ordered Hf0.5Zr0.5O2 in Pc, Y–Ta defect pair (Y(Hf)–Ta(Hf)), polar orthorhombic phase, Hf and Zr in alternate (001) planes, charge +1, spin 1/2, about C1 symmetry, nucleus: Zr with 7 O at 2.04 to 2.26 Å, 3.13 Å from the atom with the most spin
functional: hybrid DFT (HSE06)
remark: a lower, rearranged state exists
quadrupole coupling eQVzz/h of ⁹¹Zr: 21.6 MHz
field-gradient asymmetry η: 0.39
net spin on the atom (in its Voronoi cell): -0.008 electrons
net s spin on the atom (in its PAW sphere): -0.001 electrons
net d spin on the atom (in its PAW sphere): -0.005 electrons

monoclinic ZrO2 in P21/c, F–Cl defect pair (F(O)–Cl(O)), charge -1, spin 1/2, on the O site with 3 Zr at a mean 2.09 Å and the O site with 3 Zr at a mean 2.09 Å, about C1 symmetry, nucleus: Zr with 6 O at 2.09 to 2.37 Å and 1 Cl at 2.49 Å, with the most spin
functional: hybrid DFT (HSE06)
remark: not checked against measurements; this charge is never the stable one
quadrupole coupling eQVzz/h of ⁹¹Zr: -19.2 MHz
field-gradient asymmetry η: 0.28

monoclinic HfO2 in P21/c, Zr–C defect pair (Zr(Hf)–C(O)), charge +3, spin 1/2, on the O site with 3 Hf at a mean 2.08 Å, about C1 symmetry, nucleus: Zr with 6 O at 2.01 to 2.22 Å and 1 C at 2.63 Å, part of the defect, 2.63 Å from the atom with the most spin
functional: r²SCAN on HSE06 geometries
quadrupole coupling eQVzz/h of ⁹¹Zr: 48.8 MHz
net spin on the atom (in its Voronoi cell): 0.006 electrons

ZrSiO4 in I41/amd, La–F defect pair (La(Zr)–F(O)), charge -1, spin 1/2, about Cs symmetry, nucleus: Zr with 7 O at 2.14 to 2.35 Å and 1 F at 2.38 Å, with the most spin
functional: r²SCAN on HSE06 geometries
remark: not checked against measurements; this charge is never the stable one
quadrupole coupling eQVzz/h of ⁹¹Zr: -44.8 MHz